Simulation summary

Na2AgSn in P63/mmc by DFT-PBE => density 4.248 g/cm³, mean distance to the nearest neighbour 3.050 Å, lattice constant a 4.854 Å, lattice constant c 10.44 Å, mean distance from the Ag site to its 3 nearest neighbours 2.802 Å
Zr2TiN3 in P21/m, +2% biaxial strain in the (010) plane by DFT-PBEsol => calculated band gap 0.00 eV
Cu2NiPt in C2/m by DFT-PBEsol => lattice constant a 8.540 Å, lattice constant b 2.628 Å, lattice constant c 4.404 Å, density 13.05 g/cm³, mean distance to the nearest neighbour 2.522 Å, β of the conventional cell 101.4 °
NiZrSi2 in Pmn21, under uniaxial strain of -3% in the [001] direction by DFT-PBE => density of states within about 0.2 eV of the Fermi level 0.273 states/eV per atom, energy relative to the unstrained cell 8.707 meV/atom, uniaxial stress, positive in tension -6.758 GPa
NbTaSe5 in P2/m by DFT (LDA) => volume 27.4 Å³ per atom
TiBaO3 in Amm2, under biaxial strain of +0.75% in the (010) plane by GLLB-SC (remark: doubtful) => hole mass (harmonic mean over directions) 1.389 m_e
TiSiGeNbO8 in I-4m2 by revTPSS (remark: doubtful: it includes the strain energy of another functional's geometry) => formation energy -2.32 eV per atom
ordered Ge0.25Si0.75 in R3m, under biaxial strain of +3% in the (0001) plane by DFT-PBE => strain normal to the (0001) plane -1.083 %
SeS2 in C2 by r²SCAN+rVV10 => volume 25.4 Å³ per atom
ordered Sn0.25Ge0.75Se in Pm, under biaxial strain of -0.75% in the (001) plane by rev-vdW-DF2 => lattice constant a 4.388 Å, lattice constant b 3.930 Å, lattice constant c 11.19 Å, density 5.615 g/cm³, mean distance to the nearest neighbour 2.617 Å, shortest distance from Sn to its first shell of neighbours 2.787 Å
CrTi2ZrC4 in C2/m by PET-OMat-S (machine-learned potential) => shear modulus (Hill average) 145.8 GPa, Young's modulus (Hill average) 360.2 GPa, Poisson's ratio (Hill average) 0.236, longitudinal speed of sound in a polycrystal 8.627 km/s, transverse speed of sound in a polycrystal 5.074 km/s, elastic Debye temperature 764.0 K
AlCoMnTa in F-43m by DFT-PBE => volume 13.1 Å³ per atom
AlYO3 in Imma, under uniaxial strain of -0.75% in the [100] direction by DFT-PBEsol => electron effective mass 0.79 electron masses
gamma-CuI, at a pressure of 4 GPa by PBE+D3 => calculated smallest direct gap 1.862 eV; vs expt.: CuI (zincblende, F-43m) at ambient pressure: band gap = 3.1 eV
NiCuCaP2 in I-4m2 by BLYP => density of states within about 0.2 eV of the Fermi level 0.299 states/eV per atom
AlIn2N3 in Cmc21, under uniaxial strain of -2% in the [010] direction by DFT-PBEsol => lattice constant a 10.26 Å, lattice constant b 5.744 Å, lattice constant c 5.471 Å, density 6.153 g/cm³, mean distance to the nearest neighbour 1.976 Å, shortest distance from In to its first shell of neighbours 2.142 Å
ordered Mg0.5Zn0.25Cd0.25O in P-4m2, under uniaxial strain of -2% in the [110] direction by DFT-PBEsol => hole mass (harmonic mean over directions) 0.684 m_e, energy relative to the unstrained cell 0.703 meV/atom, uniaxial stress, positive in tension -0.910 GPa
TiO2 in P3221, under biaxial strain of +1.5% in the (0001) plane by DFT-PBEsol => calculated smallest direct gap 3.444 eV; vs expt.: unstrained TiO2 (anatase, I41/amd): smallest direct gap = 3.5 eV
YbNiSb in F-43m by DFT-PBEsol => elastic constant C44 25.79 GPa, Poisson's ratio (Hill average) 0.294, longitudinal speed of sound in a polycrystal 3.718 km/s, transverse speed of sound in a polycrystal 2.010 km/s, elastic Debye temperature 244.1 K
InLiS2 in P3m1 by DFT-PBEsol => hole mass (harmonic mean over directions) 0.805 m_e, shear modulus (Hill average) 14.33 GPa, Young's modulus (Hill average) 38.03 GPa, elastic constant C11 69.77 GPa, elastic constant C12 35.73 GPa
ordered Ge0.75Si0.25 in P-4m2 by DFT-PBEsol => volume 22.0 Å³ per atom
RuSi in P63/mmc by DFT (LDA) (remark: doubtful: it includes the strain energy of another functional's geometry) => energy relative to the P213 structure 264.8 meV/atom
Nb3HfO8 in Cm, in the unit cell of HfTi3O8 by DFT-PBEsol => mean distance to the nearest neighbour 1.912 Å, mean distance from the Nb site to its first shell of neighbours 2.012 Å
MgPb2S2Se in P-3m1 by PET-OMat-S (machine-learned potential) (remark: without LO-TO splitting) => highest zone-center phonon 237 cm⁻¹
ZrTa7C8 in I4/mmm, -2.4% biaxial strain in the (001) plane by DFT-PBEsol => volume 10.7 Å³ per atom
SnSi5Ge6 in P3m1 by PET-OMat-S (machine-learned potential) => shear modulus (Hill average) 42.79 GPa, Young's modulus (Hill average) 105.4 GPa, elastic constant C11 127.0 GPa, elastic constant C12 37.80 GPa, elastic constant C13 26.84 GPa, elastic constant C33 152.0 GPa
ordered Cd0.75Zn0.25S0.75Se0.25 in R3m by DFT-PBE => shear modulus (Hill average) 19.81 GPa, Young's modulus (Hill average) 53.09 GPa, elastic constant C11 85.96 GPa, elastic constant C12 41.26 GPa, elastic constant C13 37.35 GPa
ordered In1.5Ga0.5O3 in R3 by DFT (r2SCAN) => calculated band gap 1.73 eV
cubic ReO3 in Pm-3m, under uniaxial strain of +2% in the [001] direction by DFT (LDA) (remark: doubtful) => density of states within about 0.2 eV of the Fermi level 0.210 states/eV per atom
ZrCdN2 in R-3m by DFT-PBE => volume 13.1 Å³ per atom
HgCaC2O6 in R-3 by B3LYP => calculated smallest direct gap 4.919 eV
Mg3O2Se in P-3m1 by WC => bulk modulus 107 GPa